First-principles data

Crystal & Symmetry & System & Method & Remark & Result \\
\hline
trigonal Mg$_2$Cd$_4$S$_3$Se$_3$ & #156 & biaxially strained by +2% in the (0001) plane & r²SCAN & - & volume 26.8 Å³ per atom \\
Zn4SSe2Te & Cmmm & - & HSE06 & without LO-TO splitting & ω$_{max}$(Γ) 209 cm⁻¹ \\
rhombohedral Ti$_2$GaN & #166 & pressure: 5 GPa & TM & - & DOS within ~0.2 eV of E$_F$ 0.381 states/eV per atom; ⟨v$_F$⟩ 3.677 10⁵ m/s \\
monoclinic Sc$_6$Si$_2$Te$_3$Se & #5 & - & PBEsol & doubtful: it relaxed to a cell whose proportions differ from the given one's by over 8% & K$_0$ 75 GPa \\
triclinic NaInP$_2$Se$_3$S$_3$ & #1 & constrained to the NaAlP$_2$Se$_3$S$_3$ lattice & HSE06+D3 & - & calculated band gap 2.62 eV \\
Mo2GaC & R3m & - & PBEsol+DMFT & - & maximum dynamically screened moment of a d shell in the paramagnetic state 0.088 μB; largest instantaneous d-shell moment m$_{inst}$ 1.750 μB; m*/m$_{band}$ 1.105 \\
permingeatite (Cu$_3$SbSe$_4$) & - & - & r²SCAN & - & lowest zone-center optical phonon frequency (negative if imaginary) 60.25 cm⁻¹ \\
Ba5AsP7 & Cm & - & LDA & - & harmonic average of the effective mass of holes over crystal directions 0.696 mₑ \\